Q: What does DD-PBE0 on HSE06 geometries give for a Ba(Hf)-Ti(Hf) pair in monoclinic HfO2 (space group No. 14) (charge -3, spin 1/2, about C1 symmetry, nucleus: Ti with 6 O at 1.83 to 2.24 Å, part of the defect and with the most spin) (remark: not checked against measurements; the sign means little, as η is near 1)?
A: The e²qQ/h of ⁴⁷Ti is 20.0 MHz.

Q: What does r2SCAN on HSE06 geometries give for a Mg(Ti)-H(i) pair in anatase O2Ti (space group No. 141) (charge 0, spin 1/2, about Cs symmetry, nucleus: Ti with 6 O at 1.84 to 2.06 Å, 2.06 Å from the atom with the most spin, the higher in isotropic coupling's size of 2 such) (remark: this charge is never the stable one)?
A: The e²qQ/h of ⁴⁷Ti is 15.1 MHz and the net unpaired spin inside the atomic Voronoi polyhedron is -0.025 electrons.

Task: estimate the r2SCAN on HSE06 geometries result for a Sc(Mg)-Ti(Mg) pair in MgO (charge 0, spin 3/2, about C2v symmetry, nucleus: Ti with 6 O at 2.17 to 2.23 Å, part of the defect and with the most spin) (remark: not checked against measurements; the sign means little, as η is near 1).
Answer: e²qQ/h of ⁴⁷Ti -12.7 MHz